Computed values

tetragonal FeGaMn (I4mm, tetragonal) by r2SCAN -> number of electrons in occupied 4p states per Ga atom 2.7, E_F-referenced center of mass of the occupied Ga 4p partial DOS -3.82 eV
monoclinic Ca3PdPt (P2_1/c, monoclinic) by r2SCAN -> number of electrons in occupied 4d states per Pd atom 9.7, E_F-referenced center of mass of the occupied Pd 4d partial DOS -2.74 eV, number of electrons in occupied 5d states per Pt atom 9.5, E_F-referenced center of mass of the occupied Pt 5d partial DOS -2.93 eV